silicon dangling bond with two Si neighbors and one O neighbor, near the interface between Si(001) and HfO2, 0.6 Å into the Si from interface 2, the lower (001) face of Si against HfO2, total charge 0, reaction: Si• + H2O → Si-OH + H by r²SCAN (remark: one path at one site in one model; the released atom ends up bonded, not free; more than one step, with one saddle converged; not checked against measurements) => apparent activation energy relative to the separated neutral dangling bond and gas-phase H2O 0.41 eV
undercoordinated As atom with a dangling bond and back bonds to two Ga and one In near the interface between Al2O3 and (110) In0.5Ga0.5As, 1.0 Å into the In0.5Ga0.5As from interface 1, the upper (110) face of In0.5Ga0.5As against Al2O3, total charge 0, reaction: As• + H2O → As-OH + H by r2SCAN+rVV10 (remark: one path at one site in one model; the released atom ends up bonded, not free; an end point may not be fully relaxed; more than one step, with one saddle converged; not checked against measurements) => apparent activation energy relative to the separated neutral dangling bond and gas-phase H2O 0.99 eV